Simulation summary

According to ωB97M-V//r2SCAN+rVV10 with a CCSD(T) cluster correction, the ligand transfer F* + AlCl(CH3)2 → CH3* + AlFCl(CH3), which hands CH3 to a top Si atom (originally bonded to 3 O and 1 F) on SiO₂(101) (α-cristobalite) with 4.9 F nm⁻² (surface area of 1.63 nm² per cell) (remark: r2SCAN+rVV10 missed its lab check on barriers; a higher saddle may lie on the way) has a barrier height measured from the adsorbed state of 0.98 eV, a transition-state energy relative to the separated reactants of 0.42 eV, a backward barrier from an intermediate of 1.71 eV and an effective activation energy E_a,eff (largest uphill climb from any state to a later one, desorption included) of 0.98 eV.

According to rev-vdW-DF2//r2SCAN+rVV10, the reaction SiH4(g) + H* → SiH3* + H2(g) (exchange with a surface group; the molecule's Si atom gives one of its own H atoms to the leaving group, and takes the surface's) at a surface Si atom on H-covered Si(001)-2×1, strained by −3.0% in its plane (2.22 nm² cell) (remark: not checked against measurements) has a ΔE‡ (from the adsorbed state) of 2.24 eV, a transition-state energy relative to the separated reactants of 2.10 eV, a reverse reaction barrier relative to the adsorbed product state of 2.34 eV and a maximum uphill energy along the full pathway through desorption, from any state to any later one of 2.24 eV.